Calculations on TiFeRhAl (F-43m) with r²SCAN yield a slope of E_g versus pressure of 3.1 meV/GPa, a calculated derivative of the band gap with respect to ln V of -0.66 eV, a calculated hydrostatic deformation potential of the lowest direct gap (dE/d ln V) of -0.79 eV and a bulk modulus of 212 GPa.
With r²SCAN, we obtain for La3Sc5O12 (Ia-3d) a slope of E_g versus pressure of -4.1 meV/GPa, a calculated derivative of the band gap with respect to ln V of 0.55 eV, a calculated hydrostatic deformation potential of the lowest direct gap (dE/d ln V) of 0.55 eV and a bulk modulus of 135 GPa.
With r2SCAN+rVV10, we obtain for monoclinic SrV2O2F8 (#12) a slope of E_g versus pressure of -62.9 meV/GPa, a calculated derivative of the band gap with respect to ln V of 1.85 eV, a calculated hydrostatic deformation potential of the lowest direct gap (dE/d ln V) of 1.85 eV and a bulk modulus of 29.4 GPa.
With r2SCAN+U, we obtain for monoclinic MnPd2F8 (#15) a slope of E_g versus pressure of 32.3 meV/GPa, a calculated derivative of the band gap with respect to ln V of -0.59 eV, a calculated hydrostatic deformation potential of the lowest direct gap (dE/d ln V) of -0.49 eV, a volume scaling exponent of the magnetic moment of 0.04 and a bulk modulus of 18.1 GPa.
Calculations on monoclinic Mg3BiSb (#11) with r2SCAN+rVV10 yield a slope of E_g versus pressure of -105 meV/GPa, a calculated derivative of the band gap with respect to ln V of 2.72 eV, a calculated hydrostatic deformation potential of the lowest direct gap (dE/d ln V) of 2.68 eV and a bulk modulus of 25.9 GPa.
With r²SCAN, we obtain for RbLi2F3 (I4/mmm) a slope of E_g versus pressure of 155 meV/GPa, a calculated derivative of the band gap with respect to ln V of -7.99 eV, a calculated hydrostatic deformation potential of the lowest direct gap (dE/d ln V) of -7.63 eV and a bulk modulus of 51.4 GPa.
Calculations on monoclinic Zn2PdF8 (#12) with r²SCAN yield a slope of E_g versus pressure of 22.1 meV/GPa, a calculated derivative of the band gap with respect to ln V of -1.77 eV, a calculated hydrostatic deformation potential of the lowest direct gap (dE/d ln V) of -2.08 eV and a bulk modulus of 80.3 GPa.
With r2SCAN+rVV10, we obtain for monoclinic C11H7N5 (#9) a slope of E_g versus pressure of -90.5 meV/GPa, a calculated derivative of the band gap with respect to ln V of 1.16 eV, a calculated hydrostatic deformation potential of the lowest direct gap (dE/d ln V) of 1.00 eV and a bulk modulus of 12.8 GPa.
With r²SCAN, we obtain for tetragonal BaMg2Zr2O7 (#139) a slope of E_g versus pressure of 14.5 meV/GPa, a calculated derivative of the band gap with respect to ln V of -2.25 eV, a calculated hydrostatic deformation potential of the lowest direct gap (dE/d ln V) of -1.33 eV and a bulk modulus of 155 GPa.
With r2SCAN+rVV10, we obtain for monoclinic C4H6Cl2CuN2O2 (#7) a slope of E_g versus pressure of -16.4 meV/GPa, a calculated derivative of the band gap with respect to ln V of 0.30 eV, a calculated hydrostatic deformation potential of the lowest direct gap (dE/d ln V) of 1.90 eV, a volume scaling exponent of the magnetic moment of 0.06 and a bulk modulus of 18.2 GPa.
Calculations on CaBiO3 (P21/c) with r²SCAN yield a slope of E_g versus pressure of 1.5 meV/GPa, a calculated derivative of the band gap with respect to ln V of -0.18 eV, a calculated hydrostatic deformation potential of the lowest direct gap (dE/d ln V) of -0.69 eV and a bulk modulus of 123 GPa.
With r2SCAN+rVV10, we obtain for rhombohedral LiGdTe2 (#166) a slope of E_g versus pressure of -117 meV/GPa, a calculated derivative of the band gap with respect to ln V of 4.17 eV, a calculated hydrostatic deformation potential of the lowest direct gap (dE/d ln V) of 2.04 eV, a volume scaling exponent of the magnetic moment of 0.01 and a bulk modulus of 35.6 GPa.
Calculations on lutetium cobalt oxide perovskite with r2SCAN+U yield a slope of E_g versus pressure of 4.3 meV/GPa, a calculated derivative of the band gap with respect to ln V of -0.99 eV, a calculated hydrostatic deformation potential of the lowest direct gap (dE/d ln V) of -0.24 eV and a bulk modulus of 230 GPa.
Calculations on monoclinic CaBiFeO5 (#14) with r2SCAN+U yield a slope of E_g versus pressure of 29.4 meV/GPa, a calculated derivative of the band gap with respect to ln V of -2.49 eV, a calculated hydrostatic deformation potential of the lowest direct gap (dE/d ln V) of -2.46 eV, a volume scaling exponent of the magnetic moment of 0.02 and a bulk modulus of 84.5 GPa.
With r2SCAN+U, we obtain for Mn3CrO6 (R-3) a slope of E_g versus pressure of 14.8 meV/GPa, a calculated derivative of the band gap with respect to ln V of -2.90 eV, a calculated hydrostatic deformation potential of the lowest direct gap (dE/d ln V) of -2.81 eV, a volume scaling exponent of the magnetic moment of 0.27 and a bulk modulus of 196 GPa.
Calculations on monoclinic Rb2KCoF6 (#12) with r2SCAN+U yield a slope of E_g versus pressure of 3.5 meV/GPa, a calculated derivative of the band gap with respect to ln V of -0.15 eV, a calculated hydrostatic deformation potential of the lowest direct gap (dE/d ln V) of -0.15 eV, a volume scaling exponent of the magnetic moment of 0.01 and a bulk modulus of 42.2 GPa.
Calculations on cotunnite-type lead dibromide with r2SCAN+rVV10 yield a slope of E_g versus pressure of 26.8 meV/GPa, a calculated derivative of the band gap with respect to ln V of -0.71 eV, a calculated hydrostatic deformation potential of the lowest direct gap (dE/d ln V) of -0.78 eV and a bulk modulus of 26.5 GPa.
Calculations on cubic In3GaSb4 (#215) with r2SCAN+rVV10 yield a slope of E_g versus pressure of 129 meV/GPa, a calculated derivative of the band gap with respect to ln V of -6.07 eV, a calculated hydrostatic deformation potential of the lowest direct gap (dE/d ln V) of -6.07 eV and a bulk modulus of 47.1 GPa.
Calculations on cubic Pt2Sc2O7 (#227) with r²SCAN yield a slope of E_g versus pressure of 15.6 meV/GPa, a calculated derivative of the band gap with respect to ln V of -3.53 eV, a calculated hydrostatic deformation potential of the lowest direct gap (dE/d ln V) of -4.28 eV and a bulk modulus of 226 GPa.
With r2SCAN+rVV10, we obtain for BaYAuTe2Se (Cmcm) a slope of E_g versus pressure of -48.4 meV/GPa, a calculated derivative of the band gap with respect to ln V of 2.31 eV, a calculated hydrostatic deformation potential of the lowest direct gap (dE/d ln V) of 1.50 eV and a bulk modulus of 47.8 GPa.
With r²SCAN, we obtain for triclinic AgSeO4 (#2) a slope of E_g versus pressure of 0.3 meV/GPa, a calculated derivative of the band gap with respect to ln V of -0.01 eV, a calculated hydrostatic deformation potential of the lowest direct gap (dE/d ln V) of -0.12 eV, a volume scaling exponent of the magnetic moment of -0.04 and a bulk modulus of 22.7 GPa.
With r2SCAN+rVV10, we obtain for orthorhombic potassium trichlorocuprate(I) (#62) a slope of E_g versus pressure of 140 meV/GPa, a calculated derivative of the band gap with respect to ln V of -3.55 eV and a bulk modulus of 25.3 GPa.
Calculations on triclinic KGeTe3 (#2) with r2SCAN+rVV10 yield a slope of E_g versus pressure of -85.5 meV/GPa, a calculated derivative of the band gap with respect to ln V of 1.45 eV, a calculated hydrostatic deformation potential of the lowest direct gap (dE/d ln V) of 0.36 eV and a bulk modulus of 17.0 GPa.
With r2SCAN+U, we obtain for orthorhombic BaY2NiO5 (#71) a slope of E_g versus pressure of -28.5 meV/GPa, a calculated derivative of the band gap with respect to ln V of 4.10 eV, a calculated hydrostatic deformation potential of the lowest direct gap (dE/d ln V) of 3.14 eV, a volume scaling exponent of the magnetic moment of 0.04 and a bulk modulus of 144 GPa.